formula & symmetry & system & theory & result \\
\hline
Sc$_{2}$Al$_{2}$GaN$_{5}$ & R$\bar{3}$m & - & HSE06 & formation energy from the elements -1.31 eV per atom \\
SnZnS$_{2}$ & P6$_{3}$mc & using the SnZnSe$_{2}$ cell parameters & HSE06 & computed VBM–CBM gap 1.60 eV \\
Hg$_{3}$HfSe$_{2}$Br$_{6}$ & P2$_{1}$/c & strained +2.25% in shear between [100] and [010] & r²SCAN & computed VBM–CBM gap 2.46 eV \\
C46H26Br6N8O12 & P-1 & at 3 GPa & rVV10 & length of lattice vector a 9.802 angstrom; b-axis lattice constant 9.261 angstrom; c-axis lattice parameter 11.79 angstrom; theoretical density 2.329 g/cm3; nearest-neighbor distance averaged over all atoms 1.222 angstrom; minimum first-shell coordination distance d$_{min}$ of N 1.068 angstrom \\
C$_{6}$H$_{8}$N$_{8}$O$_{8}$ & C2/m & at 3 GPa & LDA & effective mass of electrons 1.38 m0 \\
L12 Pt$_{3}$In & Pm$\bar{3}$m & +1.6% uniaxial deformation along [110], cell otherwise fixed & HSE06 & mean density of states in a window of roughly ±0.2 eV centred on E$_{F}$ 0.533 states/eV per atom; mean magnitude of the group velocity on the Fermi surface 5.558 10⁵ m/s \\
Sr$_{2}$SiS$_{4}$ & P2$_{1}$/m & - & WC & effective mass of electrons 0.89 m0 \\
SnFBr & P2$_{1}$/m & - & rVV10 & compression modulus 21 GPa \\